DFT results

Task: estimate the HSE06 result for the (001) surface of SrPtIn (P213) (7.0 Å film) (remark: doubtful: it includes the strain energy of another functional's geometry).
Answer: surface energy 0.74 J/m²

Task: estimate the PBEsol+D3(BJ) result for Ba4Cd2AsP3 (Cm) (remark: doubtful: it includes the strain energy of another functional's geometry).
Answer: formation energy -0.93 eV per atom

Task: estimate the HISS result for V4PS8 (F-43m).
Answer: largest spin moment on one atom 1.830 μB

Task: estimate the r2SCAN result for a neutral nickel vacancy (next to 4 Co and 8 Ni) in CoNi6Sb (P4/mmm) (32-atom cell, chemical potentials of the pure elements).
Answer: formation energy 2.00 eV